Calculated properties

formula, space group, case, theory, remark, net spin moment of the cell [μB], largest spin moment on one atom [μB]
MnMg₂O₃, Immm, "Al on the Mn site, 1 in 6", optPBE-vdW, "doubtful: the moment doesn't fit the electron count, so bands are partly filled on this k-mesh", 4.192, 4.300
MoSSe, P3m1, "As on the Se site (site 1 of 3), 8.33% As", LDA, "doubtful: the moment doesn't fit the electron count, so bands are partly filled on this k-mesh", 0.742, 0.123
BiRb₃F₆, R3, "neutral Rb monovacancy (site 2 of 3), 30-atom cell", r2SCAN, -, 1, 0.179
Al₈NP₇, P4̄m2, "neutral N monovacancy, 64-atom cell", r2SCAN, doubtful, 0.246, 0.013